Simulation summary

We ran ωB97M-V/C-PCM//B3LYP-D4 on Ge–O bond cleavage in GeH(SiH3)2-OH (a cluster model of SiGe) by F⁻ in aqueous solution (explicit solvation by 3 further H2O, 1 mol dm⁻³ etchant, by an associative mechanism) (remark: this method missed its lab check; no saddle was found, so a constrained structure stands in for it) and found that its Gibbs energy of the first transition state relative to the separated reactants (Ge-F forms, 25 °C) is 56.1 kJ/mol.

When (0001) cleavage through a layer of substitutional Hf on Ru sites in Ru (P6_3/mmc, No. 194) (1 Hf per 4 primitive in-plane unit cells (planar density 3.95 × 10¹⁴ cm⁻²), electrically neutral cell, fracture plane between layers initially 2.13 Å apart) is calculated with RPBE on rescaled r²SCAN geometries (remark: not checked against measurements), the change in the rigid work of separation per Hf atom (from the pure crystal's) is -0.47 eV, the peak traction (in rigid separation, estimated at r2SCAN's peak opening) is 31.9 GPa and the relative change in the peak traction (from the pure crystal's, estimated at r2SCAN's peak opening) is -8.5 %.